{"compound": "α-AlLiO2", "method": "r²SCAN+rVV10", "electron effective mass m* [m₀]": 0.54}
{"compound": "GaSiO3", "space_group": "P-31m", "method": "DD-RSH-CAM with spin-orbit coupling", "theoretical DD-RSH-CAM minimum direct gap minus fundamental gap [eV]": 0.00}
{"compound": "Rh2Sc3Y2", "space_group": "C2/m, No. 12", "method": "r2SCAN", "formation energy from the elements [eV/atom]": -0.6}
{"compound": "ordered Cd0.5Zn0.5SiP2", "space_group": "I-4, No. 82", "method": "r²SCANh", "net magnetization [Bohr magnetons per atom]": 0.0}